compound, symmetry, method, remark, result, measured
La3CuSiS7, P63, DFT (r2SCAN), -, density-of-states mass of conduction electrons 1.6 mₑ; N_C (300 K) 5.1e+19 cm⁻³; ΔE to next CB 0.47 eV; m_h 3.6 mₑ; DOS effective mass m*_DOS (holes) 4.5 mₑ; N_V (300 K) 2.4e+20 cm⁻³, -
YMgB, Cmcm, DFT (r2SCAN), -, "number of 4d electrons per yttrium atom in filled states 2.2; yttrium 4d band centre (filled states only, Fermi level at zero) -1.90 eV; number of 2p electrons per boron atom in filled states 2.5; boron 2p band centre (filled states only, Fermi level at zero) -3.34 eV", -
YSc2Se4, P2/m, DFT (r2SCAN), -, "number of 4d electrons per yttrium atom in filled states 2.0; number of 3d electrons per scandium atom in filled states 1.7; number of 4p electrons per selenium atom in filled states 4.7; selenium 4p band centre (filled states only, Fermi level at zero) -4.11 eV", -
MoRh6Pt, P4/mmm, DFT (r2SCAN), -, bulk modulus B_0 283 GPa, -
FrHg5Cl11, C2/m, r2SCAN+rVV10, -, distance to the convex hull 0.0 meV atom⁻¹; theoretical density 5.62 g/cm^3; energy of formation including the spin-orbit interaction -1.032 eV per atom, -
C18H12F4, P-1, r2SCAN+rVV10, -, average electron effective mass 2.30 mₑ, -
C14H19NO2, P21, r2SCAN+rVV10, -, mean C Bader volume 8.1 Å3; mean H Bader volume 6.4 Å3; mean O Bader volume 17.8 Å3; mean N Bader volume 10.4 Å3, -
FrAuPuSe3, Cmcm, r2SCAN+rVV10, -, number of 5d electrons per gold atom in filled states 9.5; occupied Au 5d band center relative to the valence band maximum -3.81 eV; number of 6d electrons per plutonium atom in filled states 2.4; number of 5f electrons per plutonium atom in filled states 5.2; occupied Pu 5f band center relative to the valence band maximum -1.41 eV; number of 4p electrons per selenium atom in filled states 4.5, -
ZnBe2F6, C2/c, DFT (r2SCAN), -, m_e* at 20° from [10−1] 0.67 mₑ; m_e* at 14° from [101] 0.72 mₑ; electron effective mass along the b axis 0.73 mₑ, -
Mg6AlSn, Amm2, DFT (r2SCAN), -, absorption cross section per unit volume of a small sphere in water from 400 to 700 nm 5.7 μm²/μm³; absorption cross section per unit volume of a small sphere in water from 700 to 1350 nm 1.5 μm²/μm³, -
C6H4B2O4, Pbca, r2SCAN+rVV10 shifted to the HSE06 gap, -, n_a(589 nm) 1.75; refractive index n along [010] at λ = 589 nm 1.89; RI at 589 nm (along c) 1.77, -
BaBiCoO4, P-1, r2SCAN+U, -, formation energy -1.77 eV per atom, -
RaSr2Y6O12, P-6, r2SCAN shifted to the HSE06 gap, -, long-wavelength refractive index 1.93; high-frequency relative permittivity 3.72; refractive index at 589 nm 1.96; birefringence in the long-wavelength limit 0.023; birefringence (λ = 589 nm) 0.024; V-number 42, -
Pr3Cu3Sb4, I-43d, DFT (r2SCAN), 4f levels left out, slope of E_g versus pressure -1.6 meV/GPa; calculated volume deformation potential of the band gap a_V 0.12 eV; calculated volume deformation potential of the minimum direct band gap -0.73 eV; K 76.8 GPa, -
IrGeP, Pmn21, hybrid DFT (HSE06), -, calculated min. direct gap 1.07 eV; calculated band gap including spin-orbit coupling 0.45 eV; calculated E_g^dir (with SOC) 1.04 eV, -
Sc3HfZr, C2/m, DFT (r2SCAN), -, electric field gradient V_zz at Hf 5.82 ×10²¹ V/m²; EFG asymmetry (Hf) 0.94; Hf NQCC (absolute value) 475 MHz; highest Hf NQR frequency 92.1 MHz; electric field gradient V_zz at Zr 6.25 ×10²¹ V/m²; EFG asymmetry (Zr) 0.58, -
Sr2PtGa, R3m, r2SCAN+rVV10, -, ε_2^inter(3 eV) 2.9; ε_2^inter(5 eV) 3.0, -
AgSCl, Cm, r2SCAN+rVV10, -, electron effective mass along a direction 24° from the reciprocal axis c* 0.39 mₑ; electron effective mass along [10−1] 0.48 mₑ; electron effective mass along the b axis 16 mₑ, -
C14H14CuN2O6, P-1, hybrid DFT (HSE06), -, max abs(m) in Cu atomic spheres 0.75 μB, -
Na2HgZrSe4, P2/m, r2SCAN+rVV10, -, energy separation ΔE to the next valence band 0.77 eV, -
Sc5Sb4Te, Immm, r2SCAN+rVV10, -, Sc–Sb nearest-neighbor distance 2.88 Å; Sc–Te nearest-neighbor distance 2.93 Å, -
Y3RhSi2, Pnma, DFT (r2SCAN), -, unscreened plasma frequency 1.88 eV; Fermi velocity v_F (rms) 2.55 ×10⁵ m/s; ρ_0 × λ 37.6 ×10⁻¹⁶ Ω m²; min. plasma freq. 1.05 eV; maximum plasma energy ħω_p 2.88 eV; figure of merit ρλ along the optimal transport axis 16.8 ×10⁻¹⁶ Ω m², -
K2SbCl3F2, P212121, DFT (r2SCAN), -, r2SCAN band gap without spin-orbit coupling 4.57 eV, K2SbCl3F2 (phase not stated): optical gap = 4.01 eV
V2MnRu, P4/mmm, DFT (r2SCAN), -, slope of ln(magnetic moment) vs. ln(volume) 2.96; K 133 GPa, -